MgCdHgZnTe4 [I-4]; PBE+D3(BJ); isotropic shear modulus μ (Hill approximation): 10.46 GPa; E_Hill: 28.84 GPa; single-crystal elastic constant C11: 48.56 GPa; single-crystal elastic constant C12: 36.46 GPa; single-crystal elastic constant C13: 34.34 GPa; single-crystal elastic constant C33: 47.89 GPa
orthorhombic Fe2CoNi [Pmmm, #47]; MACE-MPA-0 (machine-learned potential); isotropic shear modulus μ (Hill approximation): 50.36 GPa; E_Hill: 135.6 GPa